Simulation summary

formula  symmetry  functional  remark  mixing enthalpy with respect to Cmcm Sc<sub>4</sub>AsS<sub>2</sub> and Cmcm Sc<sub>4</sub>PS<sub>2</sub> [meV atom⁻¹]
orthorhombic Sc<sub>8</sub>AsPS<sub>4</sub>  Amm2  vdW-DF2  doubtful: it includes the strain energy of another functional's geometry  -2.430